Al<sub>2</sub>Cu in I4/mcm, Mo randomly substituted for Al, concentration 4% on the aluminum sublattice, 2.9 per 100 sites overall, frozen ions, orientationally averaged | r2SCAN + Kubo-Greenwood on PBEsol geometries | residual resistivity: 51.4 μΩ cm | residual resistivity per defect concentration: 18 μΩ cm per % of sites
Al in Fm-3m, Rh randomly substituted for Al, N<sub>defects</sub>/N<sub>sites</sub> = 2.9/100, static ions, directional average | PBEsol + Kubo-Greenwood | residual resistivity: 9.6 μΩ cm | residual resistivity per defect concentration: 3.3 μΩ cm per % of sites
amorphous Ti<sub>36</sub>Si<sub>24</sub>N<sub>40</sub> (a-Ti<sub>36</sub>Si<sub>24</sub>N<sub>40</sub>), quenched from the melt, no thermal motion | r2SCAN + Kubo-Greenwood on PBEsol geometries (remark: this method missed its lab check on glasses; the true value may be far higher, owing to localization; glasses richer in Si come out far too low; quenched so fast that a real film may be bonded otherwise; not fully relaxed; a learned potential made the glass) | residual resistivity: 325 μΩ cm
HfN in Fm-3m, Cu randomly substituted for Hf, concentration 24% on the hafnium sublattice, 12.0 per 100 sites overall, frozen ions, orientationally averaged | PBEsol + Kubo-Greenwood (remark: over 15% unsure, as the sampled cells differ; the lattice partly rebuilt itself on relaxing; not fully relaxed) | residual resistivity: 208 μΩ cm | residual resistivity per defect concentration: 17 μΩ cm per % of sites
ScAl<sub>3</sub> in Pm-3m, Ta randomly substituted for Sc, concentration 48% on the scandium sublattice, 12.0 per 100 sites overall, frozen ions, orientationally averaged | PBEsol + Kubo-Greenwood | residual resistivity: 32.7 μΩ cm | residual resistivity per defect concentration: 2.7 μΩ cm per % of sites
Al<sub>3</sub>Ru<sub>2</sub> in I4/mmm, F randomly substituted for Ru, concentration 15% on the ruthenium sublattice, 6.0 per 100 sites overall, frozen ions, orientationally averaged | PBEsol + Kubo-Greenwood (remark: many defects may have changed form on relaxing; not fully relaxed) | residual resistivity: 173 μΩ cm | residual resistivity per defect concentration: 29 μΩ cm per % of sites
CoSi2 in Fm-3m, randomly placed Zn atoms on Co sites, 5.8 per 100 lattice sites, or 17% of the Co sites, atoms at rest, averaged over directions | r2SCAN + Kubo-Greenwood on PBEsol geometries (remark: over 15% unsure, as the sampled cells differ; the extrapolation to zero broadening is over 20% unsure) | residual resistivity: 20.2 μΩ cm | residual resistivity per defect concentration: 3.5 μΩ cm per % of sites
amorphous Ta60Al15C25, melt-quenched, atoms at rest | r2SCAN + Kubo-Greenwood on PBEsol geometries (remark: this method missed its lab check on glasses; a learned potential made the glass) | residual resistivity: 193 μΩ cm